RPBE//r²SCAN+rVV10 run on HF/InP(110) (2.0 molecules nm⁻² adsorbed on the clean surface), 1.47 nm² surface cell (remark: a rebuilt layer, which a real surface needn't reach; r2SCAN+rVV10 missed its lab check on level shifts) finished: ΔE_vac vs. the unmodified surface (referenced to the potential deep in the slab) = -0.14 eV
RPBE//r²SCAN+rVV10 run on initially clean w-ZnO(10-10) after exchanging 0.7 O per nm² for 2 Cl each, 1.34 nm² surface cell finished: ΔE_vac vs. the unmodified surface (referenced to the potential deep in the slab) = 0.30 eV
HSE06//r²SCAN+rVV10 run on Si(100)-(2×1):H (one H on each dimer atom) after adsorbing 2.5 HCl per nm², 1.18 nm² surface cell (remark: a rebuilt layer, which a real surface needn't reach; r2SCAN+rVV10 missed its lab check on level shifts) finished: ΔE_vac vs. the unmodified surface (referenced to the potential deep in the slab) = 0.40 eV
r²SCAN+rVV10 run on β-Si3N4(0001) slab first terminated by 6.0 F and 6.0 NH per nm², now with 3 additional F in place of each of 4.0 N per nm², 1.50 nm² surface cell (remark: a rebuilt layer, which a real surface needn't reach) finished: ΔE_vac vs. the unmodified surface (referenced to the potential deep in the slab) = 1.24 eV